[scalar-relativistic r²SCAN] pair of neutral Li and V atoms in vacuum, lowest-energy spin-unrestricted solution found: 2M_S at R = 2.2 Å = 4